First-principles data

Formula & Symmetry & Theory & Result \\
\hline
SrRuRhP2 & I-4m2 & DFT-PBEsol & elastic constant C$_{33}$ 93.96 GPa; elastic constant C$_{44}$ 26.47 GPa; Poisson's ratio (Voigt–Reuss–Hill average) 0.275; longitudinal wave velocity of the polycrystalline aggregate 5.010 km s⁻¹; polycrystalline shear wave velocity 2.790 km s⁻¹; Debye characteristic temperature from elastic data 353.3 K \\
Ge$_{2}$HfTi$_{2}$ & P4/mbm & DFT-PBEsol & elastic constant C$_{33}$ 206.8 GPa; elastic constant C$_{44}$ 99.86 GPa; Poisson's ratio (Voigt–Reuss–Hill average) 0.231; longitudinal wave velocity of the polycrystalline aggregate 5.595 km s⁻¹; polycrystalline shear wave velocity 3.309 km s⁻¹; Debye characteristic temperature from elastic data 428.8 K \\
ScZn$_{4}$Zr$_{5}$ & P4/mmm & DFT-PBEsol & elastic constant C$_{33}$ 118.0 GPa; elastic constant C$_{44}$ 66.27 GPa; Poisson's ratio (Voigt–Reuss–Hill average) 0.336; longitudinal wave velocity of the polycrystalline aggregate 4.773 km s⁻¹; polycrystalline shear wave velocity 2.372 km s⁻¹; Debye characteristic temperature from elastic data 297.8 K \\
I$_{4}$LiMnNa & I$\bar{4}$ & DFT-HSE06 & elastic constant C$_{33}$ 8.60 GPa; elastic constant C$_{44}$ 3.94 GPa; highest spin magnetic moment among all atomic sites 4.641 Bohr magnetons; Poisson's ratio (Voigt–Reuss–Hill average) 0.330; longitudinal wave velocity of the polycrystalline aggregate 1.740 km s⁻¹; polycrystalline shear wave velocity 0.876 km s⁻¹ \\
Ag$_{2}$GaSiSr & I4mm & DFT-PBEsol & elastic constant C$_{33}$ 119.7 GPa; elastic constant C$_{44}$ 37.36 GPa; Poisson's ratio (Voigt–Reuss–Hill average) 0.302; longitudinal wave velocity of the polycrystalline aggregate 4.270 km s⁻¹; polycrystalline shear wave velocity 2.276 km s⁻¹; Debye characteristic temperature from elastic data 277.3 K \\
Cr$_{2}$MoN$_{4}$Nb & P3m1 & DFT-PBEsol & elastic constant C$_{33}$ 820.2 GPa; elastic constant C$_{44}$ 230.8 GPa; Poisson's ratio (Voigt–Reuss–Hill average) 0.235; longitudinal wave velocity of the polycrystalline aggregate 9.138 km s⁻¹; polycrystalline shear wave velocity 5.376 km s⁻¹; Debye characteristic temperature from elastic data 851.0 K \\
CuScY & P4/nmm & DFT-PBEsol & elastic constant C$_{33}$ 110.0 GPa; elastic constant C$_{44}$ 21.36 GPa; Poisson's ratio (Voigt–Reuss–Hill average) 0.357; longitudinal wave velocity of the polycrystalline aggregate 4.363 km s⁻¹; polycrystalline shear wave velocity 2.057 km s⁻¹; Debye characteristic temperature from elastic data 246.6 K \\
Y5Cu4Al & P4/mmm & DFT-PBEsol & elastic constant C$_{33}$ 111.9 GPa; elastic constant C$_{44}$ 42.40 GPa; Poisson's ratio (Voigt–Reuss–Hill average) 0.286; longitudinal wave velocity of the polycrystalline aggregate 4.638 km s⁻¹; polycrystalline shear wave velocity 2.539 km s⁻¹; Debye characteristic temperature from elastic data 307.4 K \\